First-principles data

lutetium and tantalum co-doped o-HfO2 (Pbcn), dopant contents 3.12% Lu and 3.12% Ta of cation sites (stress-free, Hf30LuTaO64 SQS supercell, one configuration) was studied in PBEsol (remark: not checked against measurements), where its computed bandgap energy (counting any defect levels) equals 4.3 eV.

Within HSE06 on r2SCAN+rVV10 geometries, polar orthorhombic Hf0.5Zr0.5O2 (space group 29) with a cation-site Ce fraction of 6.25% (in-plane lattice fixed to the polar phase's (001) plane at +2% biaxial strain, most stable orientation of this phase, one Hf15Zr15Ce2O64 special quasirandom structure) (remark: not checked against measurements) is found to have a computed bandgap energy (counting any defect levels) of 3.9 eV.